Calculated properties

compound, system, method, result
"first transition state in the aqueous cleavage of the Si-Ge bond of SiH-Ge at a corner of a ten-atom cage cut from silicon and capped with H, as on a (111) face, with Si elsewhere (a cluster model of SiGe) by HF2⁻", "3 further explicit waters, etchant at 1 mol/L, associative path; at this point: Si-F forms", ωB97M-V/SMD//B3LYP-D4, Si-Ge Wiberg bond order (bond to the leaving group) 0.82; intrinsic atomic orbital charge on the central Si 0.30 e; intrinsic atomic orbital charge on the leaving Ge -0.05 e; Si-F Wiberg bond order (forming bond) 0.18
second transition state (TS2) in the mechanism by which HF cleaves the Si–Ge bond of Si(OH)3-Ge(SiH3)3 (a cluster representing SiGe) in water, "3 further explicit waters, etchant at 1 mol/L, associative path; at this point: Si-Ge breaks", ωB97M-V/SMD//B3LYP-D4, Si-Ge Wiberg bond order (bond to the leaving group) 0.40; intrinsic atomic orbital charge on the central Si 1.84 e; intrinsic atomic orbital charge on the leaving Ge -0.57 e
1st TS for Si-Ge cleavage with OH⁻(aq) as the etching species and the Si(GeH3)(OH)2-GeH3 cluster standing in for SiGe, "4 further explicit waters, etchant at 1 mol/L, associative path; at this point: Si-O forms", ωB97M-V/SMD//B3LYP-D4, Si-Ge Wiberg bond order (bond to the leaving group) 0.85; intrinsic atomic orbital charge on the central Si 1.19 e; intrinsic atomic orbital charge on the leaving Ge 0.10 e; Si-O Wiberg bond order (forming bond) 0.17
"SiGe cluster SiH(OH)2-GeH3, first transition state of aqueous Si-Ge bond oxidation by H2SO5", "3 further explicit waters, etchant at 1 mol/L, its parts already together, multistep oxidation; at this point: Si-O forms and 2 H transfers", ωB97M-V/SMD//B3LYP-D4, Si-Ge Wiberg bond order (bond to the leaving group) 0.93; intrinsic atomic orbital charge on the central Si 1.26 e; intrinsic atomic orbital charge on the leaving Ge 0.18 e; Si-O Wiberg bond order (forming bond) 0.11
first-formed intermediate in the aqueous reaction of OH⁻ with the SiGe model cluster SiH(GeH3)(SiH3)-GeH3 that breaks the silicon–germanium bond, "3 further explicit waters, etchant at 1 mol/L, associative path; at this point: adduct", ωB97M-V/SMD//B3LYP-D4, Si-Ge Wiberg bond order (bond to the leaving group) 0.43; intrinsic atomic orbital charge on the central Si 0.55 e; intrinsic atomic orbital charge on the leaving Ge -0.20 e; Si-O Wiberg bond order (new bond) 0.51
intermediate in the aqueous oxidation of the Si-Ge bond of Si(GeH3)2(OH)-GeH3 (a cluster model of SiGe) by H2O2 with HF, "3 further explicit waters, etchant at 1 mol/L, its parts already together, multistep oxidation; at this point: adduct", ωB97M-V/SMD//B3LYP-D4, Si-Ge Wiberg bond order (bond to the leaving group) 0.96; intrinsic atomic orbital charge on the central Si 0.56 e; intrinsic atomic orbital charge on the leaving Ge 0.23 e
first transition state in the aqueous oxidation of the Si-Ge bond of SiH2(OH)-GeH3 (a cluster model of SiGe) by H2O2 with NH3, "3 further explicit waters, etchant at 1 mol/L, its parts already together, multistep oxidation; at this point: Si-O forms and H transfer", ωB97M-V/SMD//B3LYP-D4, Si-Ge Wiberg bond order (bond to the leaving group) 0.94; intrinsic atomic orbital charge on the central Si 0.90 e; intrinsic atomic orbital charge on the leaving Ge 0.15 e; Si-O Wiberg bond order (forming bond) 0.17